Q: What does DFT-PBEsol give for Sb substituting for Al in Mn2CoAl in F-43m (1 in 8) (remark: doubtful)?
A: The net spin magnetisation per cell is 18 μ_B and the maximum local spin moment is 2.535 μ_B.

Q: What does WC give for the In(Cd) defect (site 2 of 3) in ordered Zn₀.₅Cd₀.₅Te in P3m1, No. 156 (16.7% In doping) (remark: doubtful)?
A: The net spin magnetisation per cell is 0.119 μ_B and the maximum local spin moment is 0.017 μ_B.

Task: estimate the r2SCAN+D3(BJ)-ATM result for the Cu(Hf) defect in cotunnite hafnium oxide in Pnma, No. 62 (1 in every 16 substituted) (remark: doubtful).
Answer: net spin magnetisation per cell 1 μ_B and maximum local spin moment 0.926 μ_B

Q: What does PBEsol+D3(BJ) give for S substituting for N (site 1 of 2) in Ba2CN2BrI in Cm (1 in 8)?
A: The net spin magnetisation per cell is 0.999 μ_B and the maximum local spin moment is 0.152 μ_B.

Task: estimate the DFT (LDA) result for the Pd(Ga) defect in Ga₂S₂Te in I4₁md, No. 109 (1 in every 12 substituted).
Answer: net spin magnetisation per cell 1 μ_B and maximum local spin moment 0.285 μ_B

Q: What does DFT-PBEsol give for a neutral Lu vacancy in FrLuO2 in P63/mmc (32-atom cell) (remark: doubtful: the moment doesn't fit the electron count, so bands are partly filled on this k-mesh)?
A: The net spin magnetisation per cell is 2.889 μ_B and the maximum local spin moment is 0.326 μ_B.

Task: estimate the PBEsol+SOC result for the V(N)[0] defect (site 3 of 4) in KCN₄HO₅ in Cc, No. 9 (24-atom simulation cell).
Answer: net spin magnetisation per cell 1 μ_B, maximum local spin moment 0.396 μ_B and maximum absolute site-resolved orbital moment m_orb 0.001 μ_B

Task: estimate the DFT (r2SCAN) result for the V(Ca)[0] defect in double perovskite CaHe₂ZrF₆ (40-atom simulation cell).
Answer: net spin magnetisation per cell 2 μ_B